Calculated properties

crystal	system	method	remark	energy barrier for the molecule to penetrate the adlayer, relative to the gas phase [eV]
SiH3Cl adsorbed on Co/Si-terminated CoSi(100) precovered with 4.3 PF3 per nm²	1.17 nm² cell	RPBE//rev-vdW-DF2	a rough estimate, and no saddle; the path's top lies elsewhere	1.63
Al(CH3)3 adsorbed on Al-terminated γ-TiAl(110) precovered with 3.7 CH3CH(CH3)O per nm²	1.37 nm² of surface per periodic cell	rev-vdW-DF2	the search may have missed a lower arrangement of the layer; a rough estimate, and no saddle	0.13